First-principles data

Within EAM (force field), ordered Zr0.5Ti0.5Ag4 (C2/m) is found to have a Voigt–Reuss–Hill shear modulus of 25.43 GPa, a Young's modulus (Voigt–Reuss–Hill average) of 70.01 GPa, a largest normal-mode wavenumber at the simulation cell's Brillouin-zone center of 251.3 cm^-1, a ΔH_mix relative to ZrAg4 (Immm) and TiAg4 (Immm) of -2.109 meV atom⁻¹, a νH of 0.376 and a longitudinal wave velocity of the polycrystalline aggregate of 3.700 km/s.